crystal; space group; system; theory; remark; magnetic moment [μB/atom]; measured
Cl5O4Re2; P1; +1.5% biaxial strain in the (001) plane, other dimensions held; DFT-r2SCAN; -; 0.1; -
rhodochrosite (manganese carbonate); R-3c; +1% uniaxial strain along [11-20], other dimensions held; PBE+U; -; 0.0; -
AuNi; P4/mmm; spins alternating (110) planes; r2SCAN+rVV10; -; 0.0; -
TiNbO4; I-4m2; +1.6% biaxial strain in the (001) plane, other dimensions held; DFT-PBEsol; -; 0.1; -
FLiNi5O5; P4/mmm; -; DFT-r2SCAN; -; 0.0; -
CMn3Ni; P4/mmm; on the lattice of Mn3NiN; DFT-PBEsol; doubtful; 0.2; -
Co6Pd; C2/m; +1.2% biaxial strain in the (001) plane; DFT-PBEsol; -; 1.5; -
AlCoCu2; P4mm; -; DFT-PBEsol; -; 0.1; -
O4RuTi; P2_1/c; +1% biaxial strain in the (010) plane; DFT (LDA); -; 0.0; -
rutile vanadium dioxide; -; -2% uniaxial strain along [001]; DFT-PBEsol; -; 0.3; -
L12 Fe3Pt; Pm-3m; -; DFT-PBEsol; -; 2.1; saturation moment per atom = 2.2 μB (Cu3Au (L1_2) type, ordered, extrapolated to 0 K, magnetization)
Mn2IrCo; C2/m; -; DFT-PBEsol; not the ground state; 0.2; -
Fe2TiV; P4/mmm; +3.6% uniaxial strain along [001], other dimensions held; DFT-PBEsol; -; 0.2; -
CrNbS2Se2; P2/m; +2.4% uniaxial strain along [010], other dimensions held; vdW-DF2; -; 0.4; -
Ag3Ir2LiO6; C2/m; -2% uniaxial strain along [010]; DFT-PBEsol; -; 0.2; -
cubic ferroferric oxide; -; +0.8% biaxial strain in the (001) plane; DFT-PBE; -; 0.6; unstrained Fe3O4 (Fd-3m): saturation moment per atom = 0.571 μB (0 K)